First-principles data

DFT-LDA predicts that a 2D sheet of ZrTiSeS$_{2}$O$_{3}$ has an electron affinity (EA) of 4.8 eV.